{"compound": "wurtzite AlN with Sc on 33.3% of the cation sites", "system": "(0001) film at +3% biaxial strain, one quasi-random Al32Sc16N48 cell", "method": "r2SCAN+rVV10", "ECN(Al)": 4.0, "average bond distance of Al to its bonded neighbors [Å]": 1.926, "ECN(Sc)": 4.2, "average bond distance of Sc to its bonded neighbors [Å]": 2.109, "ECN(N)": 3.8, "average bond distance of N to its bonded neighbors [Å]": 1.968}
{"compound": "model 2 of the a-SiO2/a-InGaZnO4 interface with a nearby oxygen vacancy", "system": "1.8 Å into the amorphous SiO2 from interface 1, total charge 0, reaction: Si-Si + a free H atom → Si• + H-Si, or a bridge of H", "method": "RPBE + transition-state theory with a kT/h prefactor", "remark": "one path at one site in one model; may include a change elsewhere in the stack; not checked against measurements", "log10 of the reverse-reaction rate per second with zero-point vibrational energy correction, 125 °C": -11.8, "log10 of the reverse-reaction rate per second with zero-point vibrational energy correction, 400 °C": -1.5}
{"compound": "SiH(NMe2)3 adsorbed on θ-TaN(0001), with a full layer of NH in the places of the next N", "system": "coverage 1.12 × 10¹⁴ cm⁻², molecular state", "method": "r2SCAN+rVV10", "remark": "an idealized termination", "Q_Bader(adsorbate), net [e]": 0.00, "work function shift upon adsorption [eV]": 0.14}
{"compound": "t-ZrO2:Mn (P42/nmc) with 3.12% Mn on the cation sublattice and 1.56% charge-compensating V_O on the O sublattice", "system": "relaxed lattice parameters and positions (zero stress), one Zr31MnO63 SQS, no configurational averaging", "method": "DFT-PBEsol", "remark": "not checked against measurements", "average high-frequency dielectric constant ε∞": 5.59}